DFT results

- P substituting for W at the coincidence interface of tetragonal WSi2(110) with N-terminated TiN(111), on the most loosely packed W site, 0.71 nm²/solute, 4:9 matched surface cells, rotated 0.2°, TiN strained by 1.2%/0.4%: r2SCAN meta-GGA (remark: not checked against measurements; an idealized interface, with no sites tried inside the TiN) energy of the segregated solute minus that of the solute on a substitutional site in bulk WSi2 -1.63 eV